formula, space group, system, functional, remark, result
Zn2Pd3Pt2, -, "(100) film, roughly 13 angstroms thick, using the ordered phase's crystallographic axes, outermost palladium atoms replaced by copper", r²SCAN, -, calculated bandgap 0.00 eV
TeSO4, Cc, "neutral O vacancy (site 4 of 4), 24-atom cell, from the pure elements", SevenNet-0 (machine-learned potential), -, energy of formation 2.79 eV
aluminum trichloride, -, "substitutional Zn on the Al site in a sheet, sublattice concentration 1/8", r2SCAN+rVV10, -, total magnetic moment per cell 1 Bohr magnetons; maximum local spin moment 0.092 Bohr magnetons
rhombohedral Mo4Ti, R-3m, "substitutional Ta on the Ti site, sublattice concentration 1/7", HSE12s, -, N(E) within ~0.4 eV of E_F 0.430 states/eV per atom
VSiO3, -, "(001) film, roughly 10 angstroms thick, using the ordered phase's crystallographic axes, outermost oxygen atoms replaced by sulfur", r²SCAN, -, total magnetic moment per atom 0.60 Bohr magnetons per atom
MgPb3S2Se2, R-3m, "(10-10) surface, 5.9 Å film", HSE, -, EA 3.77 eV
tetragonal InAgAu(110) surface, I4mm, thickness t = 9.0 Å, HSE, doubtful: it includes the strain energy of another functional's geometry, surface energy σ 0.53 J/m2
MoRh3Zn2, P4/mmm, "(101) surface, 10.9 Å film", OFR2, doubtful: it includes the strain energy of another functional's geometry, surface energy σ 2.27 J/m2
monoclinic Sn5Se5S(100) surface, C2/m, thickness t = 12.2 Å, HSE12s, doubtful: it includes the strain energy of another functional's geometry, surface energy σ 0.41 J/m2
orthorhombic ordered TaSi0.5Ge1.5, Amm2, -, PET-OMat-S (machine-learned potential), -, ΔE_f -0.21 eV/atom
trigonal TeP2O6F2, P-3, -, DD-PBE0, -, calculated largest energy gap near the Fermi level 6.391 eV; calculated HOMO-LUMO energy gap ΔE_HL 6.391 eV
rhombohedral SnIn5, R32, "neutral vacancy on the In sublattice (next to 10 In and 2 Sn), 24-atom host supercell, Sn-rich regime", GGA-PBEsol, -, energy of formation 0.42 eV